First-principles data

## spinel Ge₃N₄, interstitial H (Hᵢ)
r2SCAN results
remark: in a cell of 28 atoms, may include the filling of a band
binding energy of one added H atom: -2.33 eV

## GaTaN2 in P63/mmc, interstitial H
r2SCAN results
remark: sensitive to the k-mesh, may include the filling of a band
binding energy of one added H atom: -1.37 eV

## MgNiGa₂ in Cmcm, interstitial H (Hᵢ)
r2SCAN results
binding energy of one added H atom: -0.29 eV
volume that one added H atom takes up: 2.5 Å³
change of the cell's net moment with one H atom added: 0.00 μB

## HfCu4Si2 in P42/mnm, interstitial H
r2SCAN results
binding energy of one added H atom: -0.57 eV
volume that one added H atom takes up: 2.0 Å³
change of the cell's net moment with one H atom added: 0.00 μB